Relaxed structures from a DFT study of AlMe2(OiPr) adsorbed on bare Cu(100)

They can include metastable forms and reference structures, such as a clean host or a free molecule. Learned potentials proposed many of the starting structures, and made any amorphous part.

A slab (AlC5Cu64H13O), relaxed in r2SCAN+rVV10 with the first 32 atoms held:
84
Lattice="10.07 0 0 0 10.07 0 0 0 29" pbc="T T F"
Cu 1.259 1.259 5
Cu 3.776 1.259 5
Cu 6.294 1.259 5
Cu 8.811 1.259 5
Cu 1.259 3.776 5
Cu 3.776 3.776 5
Cu 6.294 3.776 5
Cu 8.811 3.776 5
Cu 1.259 6.294 5
Cu 3.776 6.294 5
Cu 6.294 6.294 5
Cu 8.811 6.294 5
Cu 1.259 8.811 5
Cu 3.776 8.811 5
Cu 6.294 8.811 5
Cu 8.811 8.811 5
Cu 0 0 6.78
Cu 2.518 0 6.78
Cu 5.035 0 6.78
Cu 7.553 0 6.78
Cu 0 2.518 6.78
Cu 2.518 2.518 6.78
Cu 5.035 2.518 6.78
Cu 7.553 2.518 6.78
Cu 0 5.035 6.78
Cu 2.518 5.035 6.78
Cu 5.035 5.035 6.78
Cu 7.553 5.035 6.78
Cu 0 7.553 6.78
Cu 2.518 7.553 6.78
Cu 5.035 7.553 6.78
Cu 7.553 7.553 6.78
Cu 6.303 1.244 8.594
Cu 8.797 1.242 8.594
Cu 1.263 1.27 8.563
Cu 3.779 1.267 8.567
Cu 1.257 3.776 8.574
Cu 3.772 3.777 8.575
Cu 6.292 3.777 8.564
Cu 8.818 3.777 8.565
Cu 1.263 6.283 8.563
Cu 3.779 6.287 8.568
Cu 6.303 6.311 8.595
Cu 8.796 6.311 8.594
Cu 1.257 8.812 8.557
Cu 3.771 8.811 8.553
Cu 6.312 8.812 8.591
Cu 8.802 8.812 8.592
Cu 0.04 0.012 10.286
Cu 2.516 2.516 10.312
Cu 5.037 2.522 10.301
Cu 7.554 2.539 10.307
Cu 10.067 2.519 10.308
Cu 2.516 5.037 10.312
Cu 5.037 5.032 10.302
Cu 7.554 5.015 10.307
Cu 10.067 5.034 10.308
Cu 0.04 7.541 10.286
Cu 2.513 7.555 10.296
Cu 5 7.569 10.308
Cu 2.513 10.067 10.296
Cu 5 10.057 10.305
Cu 7.562 0.044 10.404
Cu 7.562 7.511 10.406
O 7.521 8.814 12.09
H 9.54 8.82 12.377
Al 5.725 8.822 12.468
H 5.678 1.328 13.006
H 5.648 6.249 13.031
C 8.637 8.813 13.018
H 4.067 0.631 13.178
H 8.589 0.889 13.203
H 8.605 6.666 13.18
H 4.045 6.969 13.184
C 5.133 0.436 13.326
C 5.112 7.152 13.337
C 8.623 0.008 13.849
C 8.63 7.541 13.836
H 5.289 0.322 14.408
H 5.261 7.276 14.419
H 9.532 7.486 14.449
H 7.756 0.032 14.514
H 9.527 0.063 14.459
H 7.761 7.503 14.497

A slab (AlC5Cu64H13O), relaxed in r2SCAN+rVV10 with the first 32 atoms held:
84
Lattice="10.07 0 0 0 10.07 0 0 0 29" pbc="T T F"
Cu 1.259 1.259 5
Cu 3.776 1.259 5
Cu 6.294 1.259 5
Cu 8.811 1.259 5
Cu 1.259 3.776 5
Cu 3.776 3.776 5
Cu 6.294 3.776 5
Cu 8.811 3.776 5
Cu 1.259 6.294 5
Cu 3.776 6.294 5
Cu 6.294 6.294 5
Cu 8.811 6.294 5
Cu 1.259 8.811 5
Cu 3.776 8.811 5
Cu 6.294 8.811 5
Cu 8.811 8.811 5
Cu 0 0 6.78
Cu 2.518 0 6.78
Cu 5.035 0 6.78
Cu 7.553 0 6.78
Cu 0 2.518 6.78
Cu 2.518 2.518 6.78
Cu 5.035 2.518 6.78
Cu 7.553 2.518 6.78
Cu 0 5.035 6.78
Cu 2.518 5.035 6.78
Cu 5.035 5.035 6.78
Cu 7.553 5.035 6.78
Cu 0 7.553 6.78
Cu 2.518 7.553 6.78
Cu 5.035 7.553 6.78
Cu 7.553 7.553 6.78
Cu 1.252 3.767 8.549
Cu 1.253 1.26 8.568
Cu 3.779 1.257 8.558
Cu 6.302 1.26 8.562
Cu 8.808 1.262 8.571
Cu 3.793 3.787 8.573
Cu 6.283 3.789 8.591
Cu 8.816 3.764 8.563
Cu 1.268 6.314 8.572
Cu 3.781 6.315 8.611
Cu 6.28 6.29 8.587
Cu 8.812 6.289 8.552
Cu 1.275 8.803 8.59
Cu 3.773 8.782 8.618
Cu 6.276 8.797 8.587
Cu 8.815 8.825 8.556
Cu 2.521 0.04 10.287
Cu 5.04 0.021 10.303
Cu 10.063 0.003 10.299
Cu 0.004 2.521 10.31
Cu 2.522 2.524 10.297
Cu 5.033 2.493 10.306
Cu 7.551 2.514 10.31
Cu 0.006 5.038 10.292
Cu 2.486 5.008 10.268
Cu 7.59 5.023 10.278
Cu 7.591 7.563 10.278
Cu 10.034 7.55 10.288
Cu 7.549 10.067 10.303
Cu 5.025 4.985 10.389
Cu 5.083 7.598 10.404
Cu 2.473 7.537 10.453
O 5.042 6.294 12.093
H 2.134 8.757 12.189
Al 3.255 6.094 12.379
H 7.056 6.411 12.377
C 2.441 7.896 12.804
H 6.274 4.146 13.034
C 6.16 6.298 13.016
H 1.553 7.634 13.39
H 5.968 8.416 13.352
H 3.205 8.311 13.474
H 3.231 3.798 13.571
H 1.653 4.576 13.657
C 2.73 4.758 13.717
C 6.252 4.975 13.747
C 6.062 7.496 13.934
H 7.17 4.941 14.337
H 5.403 4.835 14.418
H 5.201 7.407 14.602
H 6.96 7.571 14.55
H 2.946 5.104 14.734

A slab (AlC5Cu64H13O), relaxed in r2SCAN+rVV10 with the first 32 atoms held:
84
Lattice="10.07 0 0 0 10.07 0 0 0 29" pbc="T T F"
Cu 1.259 1.259 5
Cu 3.776 1.259 5
Cu 6.294 1.259 5
Cu 8.811 1.259 5
Cu 1.259 3.776 5
Cu 3.776 3.776 5
Cu 6.294 3.776 5
Cu 8.811 3.776 5
Cu 1.259 6.294 5
Cu 3.776 6.294 5
Cu 6.294 6.294 5
Cu 8.811 6.294 5
Cu 1.259 8.811 5
Cu 3.776 8.811 5
Cu 6.294 8.811 5
Cu 8.811 8.811 5
Cu 0 0 6.78
Cu 2.518 0 6.78
Cu 5.035 0 6.78
Cu 7.553 0 6.78
Cu 0 2.518 6.78
Cu 2.518 2.518 6.78
Cu 5.035 2.518 6.78
Cu 7.553 2.518 6.78
Cu 0 5.035 6.78
Cu 2.518 5.035 6.78
Cu 5.035 5.035 6.78
Cu 7.553 5.035 6.78
Cu 0 7.553 6.78
Cu 2.518 7.553 6.78
Cu 5.035 7.553 6.78
Cu 7.553 7.553 6.78
Cu 1.269 8.806 8.549
Cu 1.247 1.277 8.573
Cu 3.777 1.26 8.558
Cu 6.322 1.254 8.617
Cu 8.79 1.263 8.61
Cu 1.245 3.767 8.591
Cu 3.774 3.784 8.562
Cu 6.307 3.758 8.587
Cu 8.814 3.762 8.587
Cu 1.272 6.3 8.562
Cu 3.773 6.29 8.571
Cu 6.281 6.296 8.555
Cu 8.817 6.294 8.552
Cu 3.776 8.806 8.569
Cu 6.304 8.827 8.59
Cu 8.793 8.821 8.573
Cu 2.514 0.004 10.299
Cu 4.999 0.003 10.288
Cu 2.536 2.516 10.306
Cu 5.009 2.521 10.303
Cu 2.523 5.034 10.31
Cu 5.039 5.031 10.302
Cu 0.015 5.075 10.277
Cu 7.543 5.071 10.28
Cu 5.033 7.545 10.299
Cu 7.556 7.513 10.288
Cu 2.515 7.556 10.31
Cu 10.068 7.561 10.293
Cu 0.031 10.045 10.271
Cu 0.042 2.514 10.391
Cu 7.498 2.557 10.401
Cu 7.573 10.021 10.454
O 8.773 2.528 12.093
H 6.379 9.649 12.198
Al 9.019 0.747 12.383
H 8.504 4.526 12.393
C 7.247 9.944 12.811
C 8.709 3.639 13.022
H 0.772 3.933 12.974
H 6.623 3.275 13.422
H 7.535 9.039 13.356
H 6.831 0.603 13.518
H 1.243 0.811 13.573
C 0.299 0.282 13.729
C 10.04 3.833 13.713
H 0.517 9.281 13.69
C 7.551 3.441 13.975
H 10.017 4.744 14.314
H 0.202 2.99 14.366
H 7.73 2.586 14.634
H 7.424 4.327 14.6
H 10.017 0.507 14.743

A slab (AlC5Cu64H13O), relaxed in r2SCAN+rVV10 with the first 32 atoms held:
84
Lattice="10.07 0 0 0 10.07 0 0 0 29" pbc="T T F"
Cu 1.259 1.259 5
Cu 3.776 1.259 5
Cu 6.294 1.259 5
Cu 8.811 1.259 5
Cu 1.259 3.776 5
Cu 3.776 3.776 5
Cu 6.294 3.776 5
Cu 8.811 3.776 5
Cu 1.259 6.294 5
Cu 3.776 6.294 5
Cu 6.294 6.294 5
Cu 8.811 6.294 5
Cu 1.259 8.811 5
Cu 3.776 8.811 5
Cu 6.294 8.811 5
Cu 8.811 8.811 5
Cu 0 0 6.78
Cu 2.518 0 6.78
Cu 5.035 0 6.78
Cu 7.553 0 6.78
Cu 0 2.518 6.78
Cu 2.518 2.518 6.78
Cu 5.035 2.518 6.78
Cu 7.553 2.518 6.78
Cu 0 5.035 6.78
Cu 2.518 5.035 6.78
Cu 5.035 5.035 6.78
Cu 7.553 5.035 6.78
Cu 0 7.553 6.78
Cu 2.518 7.553 6.78
Cu 5.035 7.553 6.78
Cu 7.553 7.553 6.78
Cu 8.811 8.805 8.546
Cu 1.241 1.271 8.596
Cu 3.776 1.256 8.563
Cu 6.312 1.27 8.596
Cu 8.812 1.283 8.593
Cu 1.24 3.761 8.595
Cu 3.776 3.781 8.562
Cu 6.312 3.76 8.594
Cu 8.812 3.766 8.596
Cu 1.267 6.296 8.565
Cu 3.776 6.295 8.57
Cu 6.285 6.296 8.564
Cu 8.812 6.288 8.561
Cu 1.268 8.813 8.564
Cu 3.777 8.808 8.573
Cu 6.285 8.813 8.565
Cu 2.522 0.001 10.299
Cu 5.031 0.001 10.299
Cu 2.538 2.519 10.305
Cu 5.014 2.518 10.304
Cu 2.523 5.033 10.301
Cu 5.029 5.034 10.299
Cu 0.009 5.073 10.293
Cu 7.541 5.073 10.289
Cu 7.557 7.548 10.295
Cu 2.516 7.551 10.309
Cu 5.037 7.551 10.309
Cu 10.066 7.55 10.295
Cu 7.568 10.032 10.296
Cu 10.057 10.032 10.294
Cu 0.034 2.534 10.421
Cu 7.519 2.534 10.418
O 8.804 2.424 12.14
Al 8.821 0.612 12.444
H 7.409 4.744 12.593
H 9.939 4.896 12.555
H 6.221 0.437 12.911
H 1.337 0.545 12.948
H 6.618 3.337 13.329
C 8.778 3.254 13.337
H 0.843 3.585 13.258
H 0.579 9.076 13.349
C 0.43 0.089 13.354
C 7.149 0.061 13.352
C 7.472 4.012 13.412
C 9.99 4.157 13.371
H 7.062 9.042 13.416
H 8.834 2.566 14.194
H 10.031 4.713 14.31
H 0.349 0.399 14.406
H 7.199 0.442 14.382
H 7.4 4.564 14.352

A slab (AlC5Cu64H13O), relaxed in rev-vdW-DF2 with the first 32 atoms held:
84
Lattice="10.204 0 0 0 10.204 0 0 0 29.3857" pbc="T T F"
Cu 1.276 1.276 5.067
Cu 3.826 1.276 5.067
Cu 6.378 1.276 5.067
Cu 8.928 1.276 5.067
Cu 1.276 3.826 5.067
Cu 3.826 3.826 5.067
Cu 6.378 3.826 5.067
Cu 8.928 3.826 5.067
Cu 1.276 6.378 5.067
Cu 3.826 6.378 5.067
Cu 6.378 6.378 5.067
Cu 8.928 6.378 5.067
Cu 1.276 8.928 5.067
Cu 3.826 8.928 5.067
Cu 6.378 8.928 5.067
Cu 8.928 8.928 5.067
Cu 0 0 6.87
Cu 2.551 0 6.87
Cu 5.102 0 6.87
Cu 7.653 0 6.87
Cu 0 2.551 6.87
Cu 2.551 2.551 6.87
Cu 5.102 2.551 6.87
Cu 7.653 2.551 6.87
Cu 0 5.102 6.87
Cu 2.551 5.102 6.87
Cu 5.102 5.102 6.87
Cu 7.653 5.102 6.87
Cu 0 7.653 6.87
Cu 2.551 7.653 6.87
Cu 5.102 7.653 6.87
Cu 7.653 7.653 6.87
Cu 1.259 1.285 8.704
Cu 3.826 1.274 8.674
Cu 6.394 1.284 8.704
Cu 8.929 1.294 8.699
Cu 1.259 3.812 8.704
Cu 3.826 3.833 8.675
Cu 6.394 3.811 8.704
Cu 8.928 3.815 8.702
Cu 1.287 6.382 8.672
Cu 3.827 6.376 8.685
Cu 6.366 6.381 8.672
Cu 8.929 6.377 8.666
Cu 1.283 8.931 8.677
Cu 3.827 8.924 8.683
Cu 6.371 8.931 8.677
Cu 8.929 8.924 8.662
Cu 2.554 0.002 10.433
Cu 5.1 0.002 10.432
Cu 2.569 2.552 10.443
Cu 5.081 2.552 10.442
Cu 0.01 5.142 10.416
Cu 2.551 5.099 10.443
Cu 5.102 5.099 10.443
Cu 7.644 5.141 10.415
Cu 7.656 7.648 10.43
Cu 2.549 7.652 10.447
Cu 5.104 7.652 10.446
Cu 10.202 7.65 10.43
Cu 7.671 10.17 10.44
Cu 10.188 10.173 10.439
Cu 0.04 2.561 10.535
Cu 7.609 2.557 10.532
O 8.916 2.489 12.253
H 8.885 4.517 12.544
Al 8.936 0.68 12.636
H 6.34 0.534 13.169
H 1.325 0.605 13.18
C 8.895 3.609 13.188
H 6.734 3.543 13.356
H 0.849 3.61 13.378
H 0.581 9.209 13.407
H 7.129 9.159 13.393
C 7.265 0.042 13.506
C 0.414 0.088 13.517
C 7.618 3.586 14.011
C 10.162 3.625 14.025
H 7.378 0.244 14.589
H 0.292 0.289 14.599
H 7.55 4.501 14.62
H 10.195 4.54 14.635
H 7.594 2.72 14.69
H 0.002 2.758 14.702

A slab (AlC5Cu64H13O), relaxed in vdW-DF2 with the first 32 atoms held:
84
Lattice="10.6168 0 0 0 10.6168 0 0 0 30.5747" pbc="T T F"
Cu 1.327 1.327 5.272
Cu 3.981 1.327 5.272
Cu 6.636 1.327 5.272
Cu 9.289 1.327 5.272
Cu 1.327 3.981 5.272
Cu 3.981 3.981 5.272
Cu 6.636 3.981 5.272
Cu 9.289 3.981 5.272
Cu 1.327 6.636 5.272
Cu 3.981 6.636 5.272
Cu 6.636 6.636 5.272
Cu 9.289 6.636 5.272
Cu 1.327 9.289 5.272
Cu 3.981 9.289 5.272
Cu 6.636 9.289 5.272
Cu 9.289 9.289 5.272
Cu 0 0 7.148
Cu 2.655 0 7.148
Cu 5.308 0 7.148
Cu 7.963 0 7.148
Cu 0 2.655 7.148
Cu 2.655 2.655 7.148
Cu 5.308 2.655 7.148
Cu 7.963 2.655 7.148
Cu 0 5.308 7.148
Cu 2.655 5.308 7.148
Cu 5.308 5.308 7.148
Cu 7.963 5.308 7.148
Cu 0 7.963 7.148
Cu 2.655 7.963 7.148
Cu 5.308 7.963 7.148
Cu 7.963 7.963 7.148
Cu 3.981 1.327 9.021
Cu 9.289 1.353 9.048
Cu 3.981 3.99 9.023
Cu 1.342 6.643 9.016
Cu 3.981 6.633 9.034
Cu 6.621 6.641 9.016
Cu 9.291 6.635 9.01
Cu 1.333 9.296 9.028
Cu 3.982 9.284 9.03
Cu 6.631 9.295 9.028
Cu 9.291 9.282 9.005
Cu 1.305 1.335 9.058
Cu 6.658 1.334 9.059
Cu 1.31 3.964 9.052
Cu 6.653 3.96 9.055
Cu 9.288 3.965 9.059
Cu 2.657 0 10.838
Cu 5.309 0 10.839
Cu 0.015 5.353 10.819
Cu 7.949 5.353 10.818
Cu 0 7.957 10.837
Cu 7.963 7.953 10.836
Cu 0.055 2.677 10.939
Cu 2.675 2.656 10.856
Cu 5.281 2.655 10.856
Cu 7.899 2.666 10.947
Cu 2.655 5.307 10.853
Cu 5.308 5.306 10.853
Cu 2.653 7.963 10.857
Cu 5.31 7.962 10.857
Cu 8 10.576 10.856
Cu 10.581 10.584 10.859
O 9.247 2.501 12.79
H 9.189 4.533 13.115
Al 9.307 0.704 13.211
H 6.716 0.436 13.723
H 1.291 0.634 13.724
C 9.211 3.637 13.747
H 7.047 3.546 13.939
H 0.759 3.656 13.959
H 7.573 9.53 13.984
H 0.558 9.663 13.984
C 7.653 0 14.078
C 0.392 0.124 14.079
C 7.927 3.597 14.584
C 10.488 3.669 14.595
H 7.737 0.225 15.151
H 0.29 0.34 15.153
H 7.857 4.505 15.188
H 10.509 4.586 15.191
H 7.915 2.738 15.259
H 10.537 2.818 15.279
